Calculated properties

When an O atom (bonded to 3 In and 1 Zn; 2.86 Å from the defect) at an O vacancy holding one H (charge +1; as H on metal; the missing O was bonded to 1 In, 1 Ga and 2 Zn; nearest metals Ga at 1.9 Å, In at 2.3 Å, Zn at 2.6 Å, Zn at 3.1 Å and In at 3.6 Å) in amorphous InGaZnO4 is calculated with HSE06 on r2SCAN geometries (remark: such values missed their lab check; a learned potential made the glass; includes a lasting rearrangement of the glass; the sign means little, as η is near 1), the quadrupole coupling C_Q of ¹⁷O is 1.58 MHz.